{"compound": "Dy2SiTe", "space_group": "Fd-3m", "method": "DFT (r2SCAN)", "mass density [g/cm3]": 7.30, "DOS at EF [per eV per atom]": 0.119}
{"compound": "TlLuTeSe", "space_group": "P21/m", "method": "r²SCAN+rVV10", "mass density [g/cm3]": 8.05, "signed distance to the hull of all other phases (positive above) [meV per atom]": -4, "E_coh per atom [eV/atom]": 4.37}